According to r2SCAN+rVV10, AlS$_{4}$ThTl (space group P2$_{1}$/m, monoclinic) has an average Bader charge of Tl of 0.70 e, an average Bader charge of Al of 2.34 e, an average Bader charge of Th of 2.39 e and an average Bader charge of S of -1.36 e.

According to DFT-r2SCAN, CaRh$_{5}$Sc$_{4}$ (space group P4/mmm, tetragonal) has an average Bader charge of Ca of 1.26 e, an average Bader charge of Sc of 1.57 e and an average Bader charge of Rh of -1.51 e.

According to r2SCAN+rVV10, La$_{2}$S$_{2}$ScTe$_{2}$ (space group I4/mmm, tetragonal) has an average Bader charge of La of 1.78 e, an average Bader charge of Sc of 1.67 e, an average Bader charge of Te of -1.21 e and an average Bader charge of S of -1.40 e.

At the DFT-r2SCAN level, strontium selenite (space group Pnma, orthorhombic) shows an average Bader charge of Sr of 1.69 e, an average Bader charge of Se of 1.99 e and an average Bader charge of O of -1.23 e.

At the DFT-r2SCAN level, Ba3ZrIr2O9 (space group P63/mmc) shows an average Bader charge of Ba of 1.61 e, an average Bader charge of Zr of 2.60 e, an average Bader charge of Ir of 1.69 e and an average Bader charge of O of -1.20 e.

At the DFT-r2SCAN level, CuGe$_{3}$Sc$_{3}$ (space group C2/m, monoclinic) shows an average Bader charge of Sc of 1.50 e, an average Bader charge of Cu of -0.48 e and an average Bader charge of Ge of -1.34 e.

At the DFT-r2SCAN level, SbZnZr$_{2}$ (space group P2$_{1}$/m, monoclinic) shows an average Bader charge of Zr of 1.29 e, an average Bader charge of Zn of -1.09 e and an average Bader charge of Sb of -1.50 e.

At the DFT-r2SCAN level, CeIn$_{2}$ (space group Imma, orthorhombic) shows an average Bader charge of Ce of 1.26 e and an average Bader charge of In of -0.63 e.

According to r2SCAN+rVV10, AgI$_{4}$LiPb (space group Imma, orthorhombic) has an average Bader charge of Li of 0.91 e, an average Bader charge of Ag of 0.37 e, an average Bader charge of Pb of 1.00 e and an average Bader charge of I of -0.57 e.

At the r2SCAN+rVV10 level, La4SnPSe2 (space group P2/m) shows an average Bader charge of La of 1.60 e, an average Bader charge of Sn of -1.73 e, an average Bader charge of P of -1.82 e and an average Bader charge of Se of -1.42 e.

According to r2SCAN+rVV10, Ba3PtSb2 (space group Pnma) has an average Bader charge of Ba of 1.23 e, an average Bader charge of Pt of -1.16 e and an average Bader charge of Sb of -1.27 e.

According to DFT-r2SCAN, YNi9Cu2 (space group P4/mbm) has an average Bader charge of Y of 1.77 e, an average Bader charge of Ni of -0.20 e and an average Bader charge of Cu of 0.01 e.

At the DFT-r2SCAN level, lithium hexafluoroaurate (space group R$\bar{3}$, rhombohedral) shows an average Bader charge of Li of 0.93 e, an average Bader charge of Au of 2.25 e and an average Bader charge of F of -0.53 e.

At the r2SCAN+U level, F$_{8}$Na$_{3}$Pu$_{2}$ (space group Cmmm, orthorhombic) shows an average Bader charge of Na of 0.90 e, an average Bader charge of Pu of 2.02 e and an average Bader charge of F of -0.84 e.

According to DFT-r2SCAN, B$_{2}$Ni$_{7}$Sr$_{3}$ (space group R$\bar{3}$m, rhombohedral) has an average Bader charge of Sr of 1.21 e, an average Bader charge of Ni of -0.42 e and an average Bader charge of B of -0.35 e.

At the r2SCAN+rVV10 level, PtAsS4 (space group C2/m) shows an average Bader charge of Pt of 0.55 e, an average Bader charge of As of 0.99 e and an average Bader charge of S of -0.39 e.